Simulation summary

NbSn3Ti5 in P6_3/mcm, no. 193
functional: r2SCAN
atomic volume: 18 Å3/atom

In2PdPt8 in Immm, no. 71
functional: r2SCAN
bare intraband plasma frequency ħω_p: 4.18 eV
unscreened plasma energy (minimum over polarisation directions): 3.41 eV
lowest bulk plasmon energy: 22.41 eV
Q_LSP (−ε′/ε″) at 633 nm: 0.53
solar absorptance at zero transmittance: 29 %
T_lum (film thickness 10 nm): 21 %